With PBE, we obtain for Fe3 Mn2 Ni4 Pd1 (space group P4mm) a cell length a of 2.648 Å, a c-axis lattice parameter of 17.49 Å, a ρ of 8.373 g cm⁻³ and a mean nearest-neighbor separation of 2.533 Å.